Computed values

| Compound | Case | Method | Remark | Ground-state Si partial charge from intrinsic atomic orbitals [e] |
|---|---|---|---|---|
| model 4 of SiO2 on polar 4H-SiC surfaces | Si atom (bonded to 1 F at 1.64 Å and 4 O at 1.68 to 1.74 Å; bonded to the added F; 2.4 Å into the amorphous SiO2 from the interface at the Si face (0001) of 4H-SiC) at a regular C-C bond with added F (charge -1; 0.2 Å into the 4H-SiC from the interface at the Si face (0001) of 4H-SiC) in a stack | DFT-HSE06 | one small model of the interface; the passivant doesn't stay bonded at the defect | 1.81 |